Computed values

MS-PBEl predicts that an ultrathin sheet of SnAsSe3 (P63mc) (3-layer slab) has a vacuum work function of 4.97 eV. rVV10 gives the (100) surface of BaMg2Ge2 (I4/mmm) (9.2 Å film) a vacuum work function of 3.34 eV. LDA gives the (001) surface of SrRhAs (P213) (6.5 Å slab) a vacuum work function of 3.51 eV. GGA-PBEsol predicts that the (010) surface of Zr6FeCo5 (Cmmm) (6.7 Å slab) has a vacuum work function of 3.95 eV. r2SCAN+SOC gives the (010) surface of SrPt2InSb (P21/m) (4.5 Å film) a vacuum work function of 3.16 eV. vdW-DF2 gives the (001) surface of Zr6NO2 (Pnnm) (14.6 Å film) a vacuum work function of 3.45 eV. LDA predicts that the (10-10) surface of YCu3Ga2 (P63/mmc) (10.6 Å slab) has a vacuum work function of 4.33 eV. SOGGA gives the (101) surface of HfZr4Zn (P4/mmm) (12.2 Å slab) a vacuum work function of 3.39 eV.